Task: estimate the r2SCAN+rVV10 result for the reaction Ge-O + NH3 → Ge-NH2 + H-O of one molecule with one Ge-O bond in non-crystalline GeO2 (pre-reaction complex at one 1.75 Å bond chosen for a low-energy transition state, attacked Ge bonded to 4 O, leaving O bonded to 2 Ge, Ge–O–Ge angle 160°) (remark: a learned potential made the glass).
Answer: r(Ge_attacked–O_leaving) 1.83 Å, r(Ge_attacked–N_molecule) 2.05 Å, N(molecule)–H(transferred) distance 1.03 Å and distance of the transferred hydrogen atom from the leaving oxygen atom 2.62 Å